Calculated properties

Crystal; Space group; Functional; L*; Color coordinate a*; Colour coordinate b*; Colour coordinate C* (CIELAB)
NbV₂Mo₃; No. 123; r2SCAN meta-GGA; 82; -2; 3; 3
L21 Co₂NbAl; -; r2SCAN meta-GGA; 80; -3; -6; 7
LaSc₂Pd₉; No. 123; r2SCAN meta-GGA; 80; -3; -4; 5
Ta₄WMn₅; No. 123; r2SCAN meta-GGA; 82; 0.00; 1; 1
ScHf2P2; P4/mbm; r2SCAN meta-GGA; 75; -1; 3; 3
LaNi₄As₂; No. 166; r2SCAN meta-GGA; 74; -1; 2; 3
LaAu₅Si₂; No. 71; r2SCAN meta-GGA; 76; 5; 5; 7
δ′-LiAl3; Pm-3m; r2SCAN meta-GGA; 90; 0.00; -4; 4
Ca₃Al₅; No. 194; r2SCAN meta-GGA; 80; -2; 0.00; 2
Y₂Ni₄GeSi₃; No. 115; r2SCAN meta-GGA; 73; 7; 5; 9
Mn7C3; Pnma; r2SCAN meta-GGA; 77; -1; 1; 1
La₄IrCu; No. 11; r2SCAN meta-GGA; 81; 0.00; 13; 13